{"formula": "ordered Sn0.75Ge0.25", "sg": "C2/m", "case": "[100] axis strained uniaxially by +0.75%", "xc": "GGA-PBEsol", "lattice parameter along the a axis [Å]": 11.46, "b lattice parameter [Å]": 11.17, "c-axis lattice parameter [Å]": 3.108, "density [g/cc]": 7.155, "average nearest-neighbour interatomic distance [Å]": 2.813, "shortest Sn–X distance (X in the first shell) [Å]": 2.835}
{"formula": "trigonal Se", "sg": "P3221", "xc": "LDA (VWN)", "remark": "doubtful: it includes the strain energy of another functional's geometry", "relative energy E_rel (reference: P3121 structure) [meV/atom]": 0.03}